PBEsol predicts that a neutral Al vacancy (site 1 of 3) in In2Ga2Al3N7 (space group R3m) (42-atom cell, from the pure elements) has a formation enthalpy of 8.77 eV.
r²SCAN predicts that C2PSV4 (space group P-6m2) (remark: without LO-TO splitting) has a highest phonon wavenumber at q = 0 (without LO–TO splitting) of 642 1/cm.
PBEsol gives Au substituting for Al in MnAl (space group P4/mmm) (1 in 16) a unit-cell edge length a of 2.719 Å, a cell length c of 3.492 Å, a mean distance between the dopant and its 12 nearest neighbours of 2.665 Å and a relative change in mean atomic volume of 1.323 %.
HSE06 predicts that the (11-20) surface of ordered In0.5Ga0.5O (space group R-3m) (4.5-Å-thick slab) has an ionization potential of 4.38 eV.
HSE06 predicts that the (0001) surface of Au2Sb (space group P6_3/mmc) (12.8-Å-thick slab) (remark: doubtful: it includes the strain energy of another functional's geometry) has a γ_surf of 1.05 J/m^2.
r²SCAN predicts that Al2InPSb2 (space group Imm2) has a compression modulus of 60 GPa.
PBEsol gives CLa5Pb3 (space group P6_3/mcm) a DOS within ~0.4 eV of E_F of 0.921 states/eV per atom.
r²SCAN+rVV10 gives Mn_Sn in 4H-S2Sn (sublattice concentration 1/18) a total spin magnetic moment of the cell of 3 μB and a max. atomic spin moment m_s of 3.217 μB.
HSE06 predicts that In2Pd3Sb (space group Cmcm) has a calculated VBM–CBM gap of 0.00 eV.
PBEsol predicts that the (110) surface of AgLa3O6 (space group P2/m) (6.4-Å-thick slab) has an EA of 4.06 eV.
r²SCAN+D3(BJ)-ATM predicts that neutral V_Cd in CdCl5Cs3 (space group I4/mcm) (36-atom supercell, elemental reference states) has a formation enthalpy of 5.39 eV.
r²SCAN gives ordered Mg0.5Cd0.5S (space group P-4m2) a Voigt–Reuss–Hill shear modulus of 18.93 GPa, a Hill Young's modulus E_H of 51.38 GPa, a mixing enthalpy with respect to F-43m CdS and F-43m MgS of 0.330 meV/atom, a Hill-averaged Poisson ratio of 0.357, a longitudinal wave velocity of the polycrystalline aggregate of 4.950 km s⁻¹ and a S-wave velocity of the polycrystalline material of 2.333 km s⁻¹.
r²SCAN predicts that LaAg3In2 (space group P63/mmc) has a unit-cell edge length a of 4.816 Å and a cell length c of 13.54 Å.
HSE06 predicts that Nb18S17Se (space group R3m) has a DOS within ~0.4 eV of E_F of 0.512 states/eV per atom.
PBEsol gives Cd4S3Se6TeZn6 (space group Pm) a hole effective mass (harmonic mean over directions) of 0.237 mₑ and a mixing enthalpy with respect to R3m Cd2Zn3S2Se3 and R3m Cd2Zn3Te2Se3 of -7.165 meV/atom.
r²SCAN+D3(BJ)-ATM gives P_S in In2S2Te (space group I4_1md) (sublattice concentration 1/12) (remark: doubtful: the moment doesn't fit the electron count, so bands are partly filled on this k-mesh) a total spin magnetic moment of the cell of 0.556 μB and a max. atomic spin moment m_s of 0.140 μB.
LDA+SOC gives Ti3Nb3GeSi2 (space group P-62m) a DOS within ~0.4 eV of E_F of 0.788 states/eV per atom.
r²SCAN predicts that neutral Mg_Ga in GaMgS4Y (space group Imma) (calculated in a cell of 28 atoms) has a mean radial displacement of the defect's first coordination shell (positive outward) of 0.115 Å and a maximum change in position of a host atom of 0.127 Å.
r²SCAN predicts that AuBr2ClRb4 (space group P2/m) has an E_f of -1.65 eV atom⁻¹.
rVV10 predicts that Mo2ReSe6 (space group Cm) has a DOS within ~0.2 eV of E_F of 0.518 states/eV per atom.
rVV10 gives P substituting for Ga in hexagonal GaTe (space group P63/mmc) (6.25% P) a DOS within ~0.4 eV of E_F of 0.046 states/eV per atom.
PBEsol predicts that neutral V_N (site 5 of 7) in Ga3In4N7 (space group R3m) (calculated in a cell of 42 atoms) (remark: doubtful) has a total spin magnetic moment of the cell of 0.229 μB and a max. atomic spin moment m_s of 0.023 μB.
r²SCAN gives the (10-10) surface of CuIn3La3Pt2 (space group P-62m) (6.7-Å-thick slab) a γ_surf of 1.16 J/m^2.
r²SCAN predicts that neutral V_Hf in Hf2NTaTi (space group P4/mmm) (calculated in a cell of 40 atoms) has a DOS within ~0.4 eV of E_F of 0.744 states/eV per atom.